a free-standing (111) film of 6 cation layers cut from polar orthorhombic (Pca21) Hf0.5Zr0.5O2, polar axis c, Hf and Zr in alternate planes, with 1 × (OH⁻ added on the positive face and H⁺ added on the negative face), doped with 1 Ti for Hf per 45 Å² cell, dopants in the middle layers; r2SCAN+rVV10 (remark: not checked against measurements); average effective coordination number of Ti 5.9; average Ti bond length 2.018 angstrom; ⟨q_Bader⟩ of Ti 2.35 e; mean Δ(bond vector) far from dopants 0.01 angstrom
free-standing HfO2 slab (parent phase: tetragonal P42/nmc, orientation: (101), cation layers: 6), indexed on a 3.6 × 3.6 × 5.2 Å cell, with 2 H2O taken up on each face, doped with 1 Ti for Hf per 45 Å² cell, dopants in the second cation layer at the face with the lower vacuum level before doping; r2SCAN+rVV10 (remark: not checked against measurements; the doped film is only metastable); average effective coordination number of Ti 4.2; average Ti bond length 1.889 angstrom; ⟨q_Bader⟩ of Ti 2.31 e; mean Δ(bond vector) far from dopants 0.09 angstrom